DFT results

At the PBE+D3(BJ) level, a two-dimensional crystal of MoNbS4 (Cm, #8) (3 layers) shows a density of states within about 0.2 eV of the Fermi level of 0.490 states/eV per atom.

According to DFT (LDA), a (001)-oriented NbTa2C3 surface (Immm, #71) (9.4 Å film) has a density of states within about 0.2 eV of the Fermi level of 0.399 states/eV per atom.

At the DFT (PBEsol) level, the (10-10) surface of δ-AuSn (P63/mmc) (3.8 Å film) shows a density of states within about 0.2 eV of the Fermi level of 0.649 states/eV per atom.

According to DFT (PBE), a (11-20)-oriented NbHfCN surface (R3m, #160) (4.8 Å film) (remark: doubtful) has a density of states within about 0.2 eV of the Fermi level of 0.461 states/eV per atom.

At the rev-vdW-DF2 level, PdPt (I41/amd, #141) shows a density of states within about 0.2 eV of the Fermi level of 1.977 states/eV per atom and a mean Fermi velocity of 2.700 10⁵ m/s.

At the DFT (PBE) level, a (10-10)-oriented Zr2CN surface (R-3m, #166) (3.8 Å film) shows a density of states within about 0.2 eV of the Fermi level of 0.421 states/eV per atom.

At the DFT (LDA) level, a (11-20)-oriented GaZnPtBa surface (R3m, #160) (4.4 Å film) shows a density of states within about 0.2 eV of the Fermi level of 0.686 states/eV per atom.

At the DFT (PBE) level, a thin (010)-oriented layer of TiGe2 (about 11 Å thick) shows a density of states within about 0.2 eV of the Fermi level of 0.519 states/eV per atom.

According to AM05, a (11-20)-oriented WC-type TaN surface (8.9 Å film) has a density of states within about 0.2 eV of the Fermi level of 0.518 states/eV per atom.

According to optB88-vdW, a (001)-oriented Bi2Ca surface (Cmcm, #63) (6.8 Å film) has a density of states within about 0.2 eV of the Fermi level of 1.011 states/eV per atom.

At the revPBE level, a (100)-oriented ordered NiGe0.5Si0.5 surface (P21, #4) (14.0 Å film) shows a density of states within about 0.2 eV of the Fermi level of 0.429 states/eV per atom.

According to SCAN, hexagonal close-packed Al has a density of states within about 0.2 eV of the Fermi level of 0.401 states/eV per atom and a mean Fermi velocity of 15.62 10⁵ m/s.

According to SCC-DFTB (tight binding), a (0001)-oriented hcp Ag surface (P63/mmc, #194) (4.7 Å film) has a density of states within about 0.2 eV of the Fermi level of 0.353 states/eV per atom.

At the DFT (PBEsol) level, PbSiGe2 (P3m1) shows a density of states within about 0.2 eV of the Fermi level of 0.144 states/eV per atom and a mean Fermi velocity of 4.098 10⁵ m/s.

According to DFT (PBEsol), a (100)-oriented ordered Ta0.5Nb0.5N surface (Imm2, #44) (8.8 Å film) has a density of states within about 0.2 eV of the Fermi level of 0.484 states/eV per atom.

At the revPBE level, IrNiGe2 (Pmn21) shows a density of states within about 0.2 eV of the Fermi level of 0.198 states/eV per atom.

According to DFT (PBE), a (010)-oriented NiPt5Si3 surface (Amm2, #38) (11.3 Å film) has a density of states within about 0.2 eV of the Fermi level of 0.272 states/eV per atom.

At the DFT (LDA) level, a (001)-oriented PdSe2 surface (Pa-3, #205) (6.3 Å film) shows a density of states within about 0.2 eV of the Fermi level of 0.272 states/eV per atom.

At the WC level, a (110)-oriented Au4Ti surface (I4/m, #87) (4.6 Å film) shows a density of states within about 0.2 eV of the Fermi level of 0.861 states/eV per atom.

According to DFT (LDA), a (100)-oriented FeMn2Ge surface (Ama2, #40) (4.2 Å film) has a density of states within about 0.2 eV of the Fermi level of 0.974 states/eV per atom, a spin polarisation near the Fermi level of -53.67 % and a largest spin moment on one atom of 3.546 μB.

According to DFT (PBEsol), the (001) surface of CoNi (Fd-3m) (3.5 Å film) has a density of states within about 0.2 eV of the Fermi level of 1.343 states/eV per atom, a spin polarisation near the Fermi level of -74.64 % and a largest spin moment on one atom of 1.877 μB.

At the DFT (PBEsol) level, a thin (0001)-oriented layer of Hf3Sc (about 10 Å thick) shows a density of states within about 0.2 eV of the Fermi level of 1.323 states/eV per atom.

According to DFT (PBE), VHfS4 (C2/m, #12) has a density of states within about 0.2 eV of the Fermi level of 0.473 states/eV per atom, a spin polarisation near the Fermi level of 88.47 % and a largest spin moment on one atom of 1.041 μB.

According to DFT (LDA), a (11-20)-oriented NiAs-type PdSb surface (4.1 Å film) has a density of states within about 0.2 eV of the Fermi level of 0.575 states/eV per atom.